DFT results

| crystal | space group | system | theory | remark | result |
|---|---|---|---|---|---|
| O vacancy near the SiO2-on-Si(001) interface after H addition to the defect | - | 0.5 Å into the amorphous SiO2 from interface 1 | r2SCAN | one site in one model; the passivant doesn't stay bonded at the defect; its rebonding leaves an atom further out short of a bond; not checked against measurements | Eb(H) at constant q = +2 (vs. free H atom, Eb > 0 means bound) 1.37 eV |
| Er-doped polar orthorhombic HfO2 (Pca2₁) with Er on 6.25% of cation sites and charge-compensating vacancies on 1.56% of O sites | - | (111) film at +2% biaxial strain, one quasi-random Hf30Er2O63 cell, uniform polarization reversal with oxygen crossing the cation planes, through Pbcm | r2SCAN | the same calculation in r2SCAN+rVV10 missed its lab check; real films switch at far lower fields | Ec,int from the path's maximum slope, forward direction 20.5 MV/cm; homogeneous-switching coercive field from the path's steepest slope, backward 19.5 MV/cm |
| Si0.5Ge0.5(100)-(2×1), with one F on each dimer atom | - | etch step F2(g) → F (on a further Ge) + F (on the site's neighbour Si and a further Ge), with the surface's Si-Ge parted (the first reaction of F2 near the Si-Si back bond of (*Si)2SiF2; once the site has reacted with 1 F2), near the site: one Si that starts bonded to Si at 2.33, Ge at 2.39, Ge at 2.39 and Ge at 2.40 Å, 1.22 nm² cell | HSE06-D3(BJ)//r2SCAN+rVV10 | not checked against measurements; one random arrangement of the alloy | energy change on adsorption of the intact reactant (negative if bound) 0.00 eV; ΔE (separated reactants → product) -4.58 eV |
| a-HfO2/1L-WS2 heterostructure | - | O atom (bonded to 2 Hf at 1.91 to 1.97 Å with an angle of 122°; 2.3 Å from the defect's centre; 1.2 Å into the amorphous HfO2 from the interface) at an O vacancy (charge +2; 3.2 Å into the amorphous HfO2 from the interface) in a stack | PBEsol ΔSCF on HSE06+D3(BJ) geometries | atoms' shifts narrowly missed their lab check; one small model of the interface | XPS binding-energy shift of O 1s from the same atom's defect-free value 0.89 eV; O 1s ΔBE, initial-state part (with defect minus without, same atom) 0.83 eV; screening part of the defect-induced O 1s core-level shift (same atom, with vs. without the defect) 0.06 eV |
| anatase (O2Ti) | - | manganese on the titanium site, net spin 2 μB at charge +1 and 3 μB at charge 0 | r2SCAN | the same atoms are lower as another defect; the spin is unsure; may be a broken-symmetry spin state | mass-weighted displacement ΔQ between charge states +1 and 0 2.00 amu^½ Å; largest atom displacement on changing charge state, +1/0 0.20 Å |
| HBr-adsorbed β-Si3N4(10-10) (3.0 molecules/nm², initially bare) | - | 1.32 nm² cell | r2SCAN+rVV10 | a rebuilt layer, which a real surface needn't reach | VBM of the upper half of the slab vs. vacuum -5.80 eV; conduction band edge of the slab's upper half on the absolute (vacuum) scale -2.36 eV |
| I loss from adsorbed cyclo[CH(SiI2)CHCHCHCH] to give adsorbed cyclo[CH(SiI)CHCHCHCH] and adsorbed I on Sc/Si-terminated ScSi(010) (axes ordered c < a < b) | - | - | harmonic transition-state theory on rev-vdW-DF2 | this method missed its lab check on barriers; only an estimate, as no saddle converged | base-10 logarithm of the forward reaction rate constant in s⁻¹ at 200 °C 11.4; base-10 logarithm of the forward reaction rate constant in s⁻¹ at 300 °C 11.7; base-10 logarithm of the forward reaction rate constant in s⁻¹ at 400 °C 12.0; log10 of the reverse reaction rate per site in s⁻¹ at unit coverages and 300 °C 5.5 |
| F-doped amorphous In-Ga-O (one F_O, In:Ga = 2:1) | - | at an O site originally bonded to Ga at 1.92 Å, Ga at 1.94 Å, In at 2.06 Å | HSE06 | a learned potential made the glass; not checked against measurements; one site in one model; includes a lasting rearrangement of the glass | Fermi level, counted upwards from the conduction band minimum, at which the ion takes two electrons and parts into a neutral O vacancy and a distant ion (charge +1) 0.73 eV |
| interstitial O defect in the near-interface region of a SiO2/4H-SiC(1-100) stack | - | 1.8 Å into the 4H-SiC from interface 2, bonded to 1 C + 1 Si at charge +2, bonded to 3 Si at charge -2 | HSE06 | one site in one model; one charge is only metastable; this method missed its lab check | ε(+2/+1) − E_VBM, 4H-SiC -0.48 eV; +2/+1 transition level below the CBM of 4H-SiC 3.61 eV; (+2/+1) charge transition level above the VBM of amorphous SiO2 2.02 eV; Ec − E(+2/+1), amorphous SiO2 5.45 eV |
| In2O3 (Ia-3) with Re on 3.12% of the In sites (9.5×10²⁰ cm⁻³) | - | periodic array of neutral dopants, site beside 6 O, at the undoped r2SCAN lattice, site symmetry -3, no spin-orbit coupling | r2SCAN | not checked against measurements | electron–dopant coupling strength (RMS matrix element × cell volume, Δk = 0.62 Å⁻¹, 1.21 eV from the CB edge) 28 eV Å³ |
| Co(CH3N(CH3)CH2CHN(CH3)CH3)* → Co* + CH3N(CH3)CH2CHN(CH3)CH3* on Co/Si-terminated CoSi2(110) | - | - | harmonic transition-state theory on RPBE//rev-vdW-DF2 | - | base-10 logarithm of the forward reaction rate constant in s⁻¹ at 200 °C 12.9; base-10 logarithm of the forward reaction rate constant in s⁻¹ at 300 °C 13.0; base-10 logarithm of the forward reaction rate constant in s⁻¹ at 400 °C 13.0; log10 of the reverse reaction rate per site in s⁻¹ at unit coverages and 300 °C 8.3 |
| bare Ni(111) surface | - | ordered monolayer of the carboxylic acid C5H10O2 (R-COOH → RCOO* + ½ H2, R = butyl), 5.5 molecules per nm², 2 per cell | rev-vdW-DF2 | this kind of calculation missed its lab check | ML thickness (top atom of uncoated substrate to top atom of film, leaving out H) 7.3 Å |
| the aqueous cleavage of the Si-O bond of SiF3-OSi(OH)3 (a cluster model of SiO2) by F⁻ | - | 6 further explicit waters, etchant at 1 mol/L, associative path | ωB97M-V/SMD//B3LYP-D4 | this method missed its lab check | gas-phase electronic contribution to the activation free energy at 25 °C -7.6 kJ/mol; implicit-solvent correction to the activation free energy at 25 °C 41.1 kJ/mol; ΔZPE term of the free-energy barrier ΔG‡ at 25 °C -4.5 kJ/mol; thermal enthalpy term in the activation free energy at 25 °C 0.0 kJ/mol; entropic component of the activation free energy (−TΔS, 25 °C) -2.2 kJ/mol |
| Si(110) slab with H atoms on the remaining surface sites | - | band of the antisymmetric Si-Cl stretch of Cl bonded to Si (one mode per cell) at the reacting site after the step SiHCl3(g) → SiHCl2* + Cl* (at two bonded surface atoms (bare Ge and bare Ge)), 1.3 nm² cell | r2SCAN+rVV10 | not checked against measurements; the product may have lower forms | per-cell infrared absorption intensity for light polarized normal to the surface 0.2 km/mol |
| Al3Ir | P63/mmc, no. 194 | free-standing [2-1-10] NW (diameter 0.95 nm), 20 atoms per repeat, as Al15Ir5, 300 K, current along the wire | PBEsol + non-self-consistent spin-orbit coupling on rescaled r2SCAN geometries | not checked against measurements | ballistic conductance 4.03 G₀; G_ballistic/A 0.437 ×10¹⁵ S/m²; per-area ballistic conductance ratio (G/A)/(G/A)_bulk 1.64; conductivity normalised by its bulk value at the same constant τ 1.08 |
| alpha-quartz O2Si | - | zirconium–lithium defect pair (Zr_Si–Li_i), net spin 1 μB at charge 0 and 0 μB at charge -1 | HISS | a lower electronic state was found; one vibration describes it poorly; such values missed their lab check | Huang-Rhys parameter for charge state 0, from the relaxed geometry of charge state -1 65; energy of the effective phonon mode at charge 0, 1D configuration coordinate for the 0/-1 transition 58 meV; Huang-Rhys parameter for charge state -1, from the relaxed geometry of charge state 0 58; energy of the effective phonon mode at charge -1, 1D configuration coordinate for the 0/-1 transition 41 meV; luminescence band width at 0 K for capture of a hole by the defect with charge -1 0.55 eV |
| clean Mo(110) surface | - | band of the antisymmetric C-H stretch of CH3 bonded to three Mo (the lower in wavenumber of 2 such; one mode per cell) at the reacting site after the step AlMe3 → AlMe2* + Me*, 1.1 nm² cell | PBEsol | such values missed their lab check in r2SCAN+rVV10; the product may have lower forms | wave number (harmonic) 2666 cm^-1 |
| AlSb | F-43m, no. 216 | recoil event initiated on the antimony sublattice, bonded to 4 Al, 144-atom cell at 0 K, kicked along [1 0.08 0.09], 55° from pointing at a bonded neighbour, on a line that passes 1.6 Å from the Al atom 4.9 Å ahead, one trajectory after a recoil of 14.3 eV | r2SCAN molecular dynamics | - | displacement of the primary knock-on atom from its lattice site at 79.24 fs 2.91 Å; displacement of the primary knock-on atom from its lattice site at 116.91 fs 3.67 Å; displacement of the primary knock-on atom from its lattice site at 170.47 fs 4.07 Å; displacement of the primary knock-on atom from its lattice site at 258.13 fs 4.33 Å; displacement of the primary knock-on atom from its lattice site at 384.74 fs 4.81 Å; displacement of the primary knock-on atom from its lattice site at 574.66 fs 5.35 Å |
| amorphous oxide with a metal composition of In:Ga:Zn = 3:1:2 | - | O atom (bonded to 3 In and 1 Zn; 2.65 Å from the defect) at an O vacancy (charge +2; the missing O was bonded to 2 In and 1 Zn; nearest metals Zn at 2.2 Å, In at 2.3 Å, In at 2.4 Å, Zn at 2.7 Å and In at 3.0 Å) | LAK on r2SCAN geometries | such values missed their lab check; a learned potential made the glass; includes a lasting rearrangement of the glass | C_Q(¹⁷O) 3.08 MHz |
| InF3 (01-12) surface | - | ligand transfer F* + B(CH3)3 → CH3* + BF(CH3)2, which hands CH3 to a top In atom (originally bonded to 6 F), 1.17 nm² cell | r2SCAN+rVV10 | - | carbon-indium distance in the transition-state geometry, for the bond that forms 2.24 Å; boron-fluorine distance in the transition-state geometry, for the bond that forms 1.50 Å; r(B-C) at the TS, bond broken 1.97 Å; F-In interatomic distance at the saddle point, shorter of two bonds the reaction breaks 2.15 Å; F-In interatomic distance at the saddle point, longer of two bonds the reaction breaks 4.02 Å; ω_imag at the TS, lower bound on its absolute value 304 cm^-1 |
| CTi | Fm-3m, no. 225 | iron diffusion via vacancies, on Ti's site, paired with a vacancy of Ti | PBEsol on r2SCAN geometries | - | μ(Fe) at the transition state 0.93 Bohr magnetons |
| AlSc | Pm-3m, no. 221 | tin diffusion via vacancies, on Al's site, paired with a vacancy of Al | optB86b-vdW on r2SCAN geometries | the same calculation in r2SCAN missed its lab check; the whole cell distorts, so it may depend on the cell's size; an upper bound | diffusion activation energy at constant vacancy concentration 2.28 eV |
| clean Ru(0001) surface | - | N atom (bonded to 2 C and Ta, and to Ru of the surface; one of 2 alike) of intact adsorbed Ta(NtBu)(NEt2)3, coverage 0.63 per nm² | r2SCAN+rVV10 | - | distance from N to its nearest bonded C neighbour 1.47 Å; N-C bond length (max) 1.48 Å; length of the N–Ta bond 2.30 Å; N–Ru bond length to the surface 2.18 Å; vertical distance above the highest heavy atom of the adsorbate-free surface 2.3 Å |
| low-density non-crystalline InGaZnO4 (mass density 5.24 g/cm³) | - | O atom (bonded to 1 In and 2 Zn; to 2 In and 2 Zn without the defect; 1.92 Å from the defect) at an O vacancy with one H 2.3 Å away (charge +1; as H on metal; the missing O was bonded to 1 In, 1 Ga and 1 Zn; the metals nearest to the vacant site are In at 2.1 Å, Zn at 2.4 Å, Ga at 3.3 Å, In at 3.5 Å and Zn at 3.7 Å) | r2SCAN | such values missed their lab check; a learned potential made the glass; includes a lasting rearrangement of the glass; the sign means little, as η is near 1 | C_Q(¹⁷O) 5.59 MHz; asymmetry ηQ of the quadrupole coupling tensor 0.98 |
| reaction CN* → C* + N* on Si-terminated HfSi(210) (axes b < c < a) | - | - | r2SCAN+rVV10//rev-vdW-DF2 | the same calculation in rev-vdW-DF2 missed its lab check; the surface itself rearranges | reaction barrier measured from the adsorbed reactant 0.99 eV |
| fcc Cu Σ5(001) twist GB with Mn solute | - | 1.56 solute atoms per nm² | PBEsol | the same calculation in r2SCAN missed its lab check | energy change on moving the solute from its most stable bulk Cu site to the most stable segregation site (negative if bound) -0.14 eV |
| BaF2 | Fm-3m | fluorite-type structure, in tension along [111], other stresses relaxed | HSE06 on r2SCAN geometries | on a coarse k-mesh that may miss the band edges | band gap at the r2SCAN maximum stress 8.45 eV |
| oxygen vacancy with 2 incorporated hydrogen atoms near the interface of monoclinic HfO2(001) on amorphous SiO2 | - | 0.2 Å into the monoclinic HfO2 from interface 1 | HISS | one site in one model; a nearby site is lower; a lower state of another sort isn't counted; includes a wider rearrangement of the stack; the same calculation in HSE06 missed its lab check | trap level Et(+2/0) above EV of monoclinic HfO2 4.10 eV |
| HfC | Fm-3m | Sc migration by the vacancy mechanism, on Hf's site, paired with a vacancy of Hf, rich limits set by the pure elements or spontaneous vacancies, ignoring other compounds | RPBE on r2SCAN geometries | the same calculation in r2SCAN missed its lab check; a lower path may be missing; diffusion in real samples may be far faster | diffusion activation energy at the equilibrium vacancy concentration under Hf-rich conditions 12.13 eV; diffusion activation energy at the equilibrium vacancy concentration under C-rich conditions 11.01 eV |
| amorphous AlOF | - | ligand transfer F* + Si(CH3)3(NMe2) → NMe2* + SiF(CH3)3, which hands NMe2 to a top Al atom (originally bonded to 4 F and 2 O), 1.39 nm² cell | HSE06-D3(BJ)//r2SCAN+rVV10 | r2SCAN+rVV10 missed its lab check on barriers; a lower path may exist; one site of one small amorphous model; the starting site has a lower form | intrinsic activation energy (relative to the adsorbed reactant) 1.80 eV; transition-state energy relative to the separated reactants 0.97 eV; reverse barrier from the adsorbed products 2.56 eV; overall barrier height with desorption, max(Ej − Ei) for state j after state i 1.80 eV |
| NTa | P-62m, no. 189 | beryllium hopping between interstitial positions | PBEsol on r2SCAN geometries | not checked against measurements; may not be converged with the cell's size | highest saddle-point energy along the Be diffusion path relative to bulk Be 5.70 eV |
| bilayer of WSiGeN4 (N-Ge-N-W-N-Si-N from the bottom) on WSiGeN4 (N-Si-N-W-N-Ge-N from the bottom) sliding from AbBcBbA BcCaCcB to AbBcBbA CaAbAaC stacking | - | sites lettered from the bottom, anions in capitals | optB86b-vdW | not checked against measurements; this method probably binds layers somewhat too strongly | binding energy per area between adjacent layers 26.11 meV/Å^2; barrier to relative in-plane translation of the layers 12.96 meV per unit cell; sliding energy barrier per unit area 1.711 meV/Å^2 |